Calculated properties

stannite HgCu$_{2}$GeS$_{4}$ (I-42m) | r²SCAN | mean Bader charge (Cu) 0.55 e | mean Bader charge (Hg) 0.59 e | mean Bader charge (Ge) 1.35 e | mean Bader charge (S) -0.76 e
Au$_{5}$Ag$_{7}$ (Pmm2) | r²SCAN | electrons per atom (filled shells, Ag 4d) 9.9 | band centre from the Fermi level (filled shells, Ag 4d) -4.71 eV | electrons per atom (filled shells, Au 5d) 9.8 | band centre from the Fermi level (filled shells, Au 5d) -4.32 eV
RhPt2Au (P4/mmm) | r²SCAN | plasma frequency 6.39 eV | rms Fermi velocity 5.61 ×10⁵ m/s | resistivity times mean free path 7.72 ×10⁻¹⁶ Ω m² | lowest plasma frequency 5.82 eV | highest plasma frequency 6.66 eV | resistivity times mean free path along best axis 6.94 ×10⁻¹⁶ Ω m²
GaScLa$_{2}$O$_{6}$ (P2$_{1}$/c) | r²SCAN | electrons per atom (filled shells, La 5d) 1.1 | band centre from the valence band top (filled shells, La 5d) -2.23 eV | electrons per atom (filled shells, La 4f) 0.2 | band centre from the valence band top (filled shells, La 4f) -1.38 eV | electrons per atom (filled shells, Sc 3d) 1.2 | band centre from the valence band top (filled shells, Sc 3d) -2.25 eV
CuBi$_{2}$S$_{3}$ (P-1) | r2SCAN+rVV10 | band centre from the valence band top (filled shells, S 3p) -3.40 eV
ZrOSCl$_{6}$ (P2$_{1}$/c) | r2SCAN+rVV10 shifted to the HSE06 gap | refractive index at long wavelengths 1.82 | electronic permittivity 3.31 | refractive index at 589 nm 1.87 | birefringence at long wavelengths 0.161 | birefringence at 589 nm 0.181 | Abbe number 24
Ir$_{2}$V$_{3}$Ti$_{3}$ (R32) | r²SCAN | mean Bader charge (Ti) 1.17 e | mean Bader charge (V) 0.60 e | mean Bader charge (Ir) -2.66 e
MgY$_{4}$ (I4/mmm) | r²SCAN (remark: metallic, and in good metals electrons carry most of the heat) | bulk over shear modulus 1.68 | longitudinal sound speed 4.24 km/s | transverse sound speed 2.44 km/s | mean sound speed 2.71 km/s | Debye temperature 257 K | minimum lattice thermal conductivity 0.51 W/(m K)